harmonic transition-state theory on rev-vdW-DF2 run on the reaction NiCp(NO)* → Ni(Cp)* + NO* on Ni-terminated δ-Ni2Si(100) (axes b < a < c) precovered with 2.9 N(CH3)2 per nm², 1.05 nm² cell (remark: this method missed its lab check on clean surfaces' barriers; the barrier may be too high, as the path starts above the reactants' lowest state; the layer rearranges into a higher form than its reference, and a lower one may exist; may be too fast, as any rise to the separated fragments isn't counted) finished: base-10 logarithm of the reaction probability per incident gas molecule at 300 °C, if not blocked by the layer = 0.0
harmonic transition-state theory on rev-vdW-DF2 run on H loss from adsorbed CH₃OH to give CH₃O* and H* on Ru(0001) after preadsorption of 1.9 C5H5 per nm², slab area 1.59 × 10⁻¹⁴ cm² per cell (remark: this method missed its lab check on clean surfaces' barriers; any barrier to entering the layer is left out) finished: base-10 logarithm of the reaction probability per incident gas molecule at 300 °C, if not blocked by the layer = -1.4
harmonic transition-state theory on optB88-vdW//rev-vdW-DF2 run on MoO₂Br₂(a) → MoOBr₂(a) + O(a) on Si-terminated t-MoSi₂(112) predosed to a coverage of 19.4 Mo atoms/nm², slab area 1.24 × 10⁻¹⁴ cm² per cell (remark: the same calculation in rev-vdW-DF2 missed its lab check on clean surfaces' barriers; the barrier may be far too high, as the path may not begin at the reactant's lowest pose; may be too fast, as any rise to the separated fragments isn't counted) finished: log10 γ at 300 °C, γ = reaction probability per gas-surface collision = 0.0
harmonic transition-state theory on RPBE//rev-vdW-DF2 run on the reaction RhH(PF3)4* → RhH(PF3)3* + PF3* on Rh(111) precovered with 7.6 H per nm², 1.57 nm² cell (remark: may be too fast, as any rise to the separated fragments isn't counted) finished: base-10 logarithm of the reaction probability per incident gas molecule at 300 °C, if not blocked by the layer = -18.3